Simulation summary

| compound | space group | theory | formation energy relative to the convex hull [meV/atom] | cohesive energy of the solid [eV per atom] | density [g cm⁻³] | SOC-corrected formation energy [eV per atom] |
|---|---|---|---|---|---|---|
| orthorhombic SnMgCaAs<sub>2</sub> | Cmc2<sub>1</sub> | r2SCAN+rVV10 | 89 | 3.52 | 4.29 | -0.792 |